* MgZnHfTiN₄ (No. 10): DFT-PBEsol computed energy gap 0.77 eV
* MgFeGa (I4mm): hybrid DFT (HSE06) (remark: not the ground state; doubtful; without LO-TO splitting) top zone-centre optical mode 255 1/cm
* Y5GaN6 (P2/m): DFT (LDA) formation energy -1.78 eV/atom
* SrCa₃Cu (No. 221): PET-OMAD-S (machine-learned potential) wavenumber of the lowest-lying optical phonon at the Brillouin zone centre (negative if imaginary) 40.89 1/cm
* CdMg₂S₂Se (No. 160), at a pressure of 4 GPa: DFT (r2SCAN) mean atomic volume 23.2 Å^3/atom
* Zr₂Ir₃Cd₂ (No. 166), uniaxial strain ∥ [11̄00]: +2.4%, transverse dimensions constant: PET-OMat-S (machine-learned potential) (remark: without LO-TO splitting) top zone-centre optical mode 185 1/cm
* TiNb3B4 (Pmm2): PET-OMAD-S (machine-learned potential) incompressibility 220 GPa
* La₂GeSi (No. 38): DFT-PBEsol mean atomic volume 25.4 Å^3/atom
* Sc₄La₃BiO₁₂ (No. 1), biaxial ε_∥ = -2%, (001) plane: r2SCAN+D3(BJ)-ATM one-third of the trace of the high-frequency dielectric tensor 4.919, orientationally averaged refractive index in the long-wavelength limit 2.218
* CaRuCdH₆ (No. 8), at the lattice parameters of BaRuCdH₆: DD-PBE0 computed energy gap 3.20 eV
* InGaSSe (No. 160): vdW-DF3-opt1 effective mass of electrons 0.11 m₀
* LaNiGa₅ (No. 123): DFT (r2SCAN) (remark: without LO-TO splitting) top zone-centre optical mode 219 1/cm